DFT results

Formula & Space group & System & Method & Remark & Calculated VBM–CBM gap [eV] \\
\hline
Hg2Cd3S2Te3 & Cm, #8 & (010) slab, 6.6 Å thick film & MS1 & - & 1.4 \\
AlScSe3 & Cmc21, #36 & - & HSE06+D3 & - & 1.8 \\
SrLi2AsH & Cmcm, #63 & (100) slab, 4.2 Å thick film & r²SCAN & - & 1.8 \\
GaNi2Ca2C & Immm, #71 & (100) slab, 8.0 Å thick film & HSE06 & - & 0.0 \\
La4Pd2Ag5 & P2/m & (100) surface, 14.8 Å film & HSE06 & - & 0.0 \\
Sr2SeBr2 & R-3m & sheet, 1 layer & rVV10 & - & 3.4 \\
HfS & I41md, #109 & (110) slab, 8.3 Å thick film & r2SCAN+D3(BJ) & doubtful: the gap is so narrow that the bands may be crossed or inverted & 0.0 \\
AlAg5 & P-62m, #189 & (10-10) slab, 12.8 Å thick film & HSE06 & - & 0.0 \\